Calculated properties

## adsorbate-free Cu(100) surface, ordered monolayer of the phosphonic acid C10H6F17O3P (R-PO(OH)2 → RPO3* + H2, R = 1H,1H,2H,2H-perfluorodecyl)
rev-vdW-DF2 results
remark: this kind of calculation missed its lab check
surface coverage that minimizes the energy per molecule (out of 2.25, 2.63 and 3.16): 2.63 molecules/nm²

## the third intermediate in the aqueous cleavage of the Si-N bond of Si(NH2)2F-NHSiH3 (a cluster model of silicon nitride) by water, 4 further explicit waters, in pure water, associative path; at this point: adduct
B3LYP-D4/C-PCM results
length of the Si–N bond to the leaving group: 1.734 Å
Si-O bond length (entering group): 1.694 Å
angle subtended at the central atom by the added group and the leaving group: 119 °

## bare NiAl(110), surface Ni atom (bonded to 6 Al and 4 Ni, and to Cl of the adsorbate; 0.2 Å below the adsorbate-free surface's top heavy atom; one of 3 alike) beside reacted WCl6 (split into Cl4W (on Al and Ni) and 2 × Cl (on Al and Ni)), coverage 1.08 per nm²
PBEsol ΔSCF on r²SCAN+rVV10 geometries results
remark: its lab check passed, but had no case like this; other products may be lower
Ni 2p3/2 BE (vs. EF, one-point calibration to experiment): 852.55 eV
EB(Ni 2p3/2) − EB(substrate Ni 2p3/2): -0.32 eV

## 4H-silicon carbide (P63mc), (N(i) + N(C)) complex, 4H polytype, charge +1, spin 1/2, on the quasi-cubic site of C, about Cs symmetry, nucleus: C with 1 N at 1.38 Å and 2 Si at 1.80 Å, with the most spin
r²SCAN on HSE06 geometries results
local spin population from Voronoi analysis: 0.661 electrons